Computed values

With LAK on r²SCAN geometries, we obtain for a Ga atom (bonded to 4 O; 3.80 Å from the defect) at an O vacancy (charge 0; the missing O was bonded to 2 In and 1 Zn; nearest metals Zn at 1.7 Å, In at 1.8 Å, In at 2.2 Å, Zn at 2.7 Å and Zn at 3.1 Å) in InGaZnO4 in the amorphous phase (remark: such values missed their lab check; a learned potential made the glass) a quadrupole coupling C_Q of ⁷¹Ga of 14.1 MHz.